DFT results

Task: estimate the r²SCAN-L result for Ru4Al3Ge3 in Cmmm (remark: doubtful: it includes the strain energy of another functional's geometry).
Answer: heat of formation -0.4 eV per atom